AlIn$_{4}$GaSe$_{6}$, free-standing 2D crystal
functional: DFT (PBE)
unit-cell edge length a: 6.923 Å
⟨d$_{NN}$⟩: 2.558 Å
thickness d from the bottommost to the topmost atom: 5.171 Å

WS$_{3}$ (P6/mmm)
functional: DFT (PBE)
unit-cell edge length a: 9.104 Å
unit-cell parameter c: 4.679 Å
density ρ: 4.154 g cm⁻³
⟨d$_{NN}$⟩: 2.345 Å
shortest interatomic distance involving W: 2.339 Å